Computed values

Task: estimate the HSE03 result for Ba$_2$LaNbO$_6$ [C2/m] (-0.8% (010) biaxial strain).
Answer: calculated band gap 4.33 eV

Task: estimate the LDA result for AlIn2GaAs2Sb2 [Pmm2].
Answer: calculated band gap 0.00 eV

Task: estimate the LDA result for ordered ZnS$_{0.5}$Se$_{0.25}$Te$_{0.25}$ [P3m1] (P3m1-ordered, unlike-pair fraction 40%) (remark: doubtful: the gap is so narrow that the bands may be crossed or inverted).
Answer: calculated band gap 0.04 eV

Task: estimate the r2SCAN+rVV10 result for PbGeS$_2$ [Pmc2$_1$].
Answer: calculated band gap 1.33 eV